Calculated properties

Crystal & Space group & Functional & Energy of formation [eV/atom] \\
\hline
CrNpF$_6$ & No. 12 & r2SCAN+U & -3.5 \\